First-principles data

bare Ru(0001), reaction Ru(dmpd)2 → C14H21Ru* + H* (by C-H scission; Ru(dmpd)2 = bis(2,4-dimethylpentadienyl)ruthenium) at a full inhibitor layer of acetic acid (bound by AcOH → C2H3O2* + ½ H2; 7.6 per nm²), less one molecule per cell,, 1.57 nm² cell, gas at 10 Pa by transition-state theory on r2SCAN+rVV10 (remark: not checked against measurements; a product has no bond to the surface, and might desorb; assumes that the H is carried off; with estimated vibrations) => log10 of the net rate per site in s⁻¹, ignoring competing reactions (150 °C) -17.4, log10 of the net rate per site in s⁻¹, ignoring competing reactions (250 °C) -14.6, log10 of the net rate per site in s⁻¹, ignoring competing reactions (350 °C) -12.7